DFT results

* AlPd2Y (space group P63/mmc): DFT-PBEsol (remark: without LO-TO splitting) highest-frequency Γ mode without LO–TO splitting 293 cm-1
* MoTiGe2Si2 (space group Amm2): SevenNet-l3i5 (machine-learned potential) (remark: without LO-TO splitting) highest-frequency Γ mode without LO–TO splitting 366 cm-1
* Ga2Au2ScSr (space group P-3m1): DFT-r2SCAN (remark: without LO-TO splitting) highest-frequency Γ mode without LO–TO splitting 219 cm-1
* SnFBr (space group C2/m): DFT (LDA) (remark: without LO-TO splitting) highest-frequency Γ mode without LO–TO splitting 278 cm-1
* In6CdZn2Y3 (space group C2/m), +2% uniaxial strain along [010]: DFT-PBEsol (remark: without LO-TO splitting) highest-frequency Γ mode without LO–TO splitting 189 cm-1
* Al3PtNb2 (space group Cmmm): DFT-HSE06 (remark: without LO-TO splitting) highest-frequency Γ mode without LO–TO splitting 344 cm-1
* YKS2 (space group R-3m), -1% biaxial strain in the (11-20) plane: DFT-PBEsol (remark: without LO-TO splitting) highest-frequency Γ mode without LO–TO splitting 273 cm-1
* In4N3Sb (space group Pm): DFT-HSE06 (remark: without LO-TO splitting) highest-frequency Γ mode without LO–TO splitting 538 cm-1
* CdK2SiS3Te (space group Cm): DFT-HSE06 (remark: without LO-TO splitting) highest-frequency Γ mode without LO–TO splitting 529 cm-1
* Eu2PdCuP2 (space group P-6m2), on the lattice of Ca2PdCuP2: DFT-r2SCAN (remark: without LO-TO splitting) highest-frequency Γ mode without LO–TO splitting 360 cm-1
* Ca3PBr3 (space group Pm-3m), -1.5% uniaxial strain along [001], other dimensions held: DFT-r2SCAN (remark: without LO-TO splitting) highest-frequency Γ mode without LO–TO splitting 250 cm-1
* Cu3AsTe2Se2 (space group C2): MACE-MPA-0 (machine-learned potential) (remark: without LO-TO splitting) highest-frequency Γ mode without LO–TO splitting 185 cm-1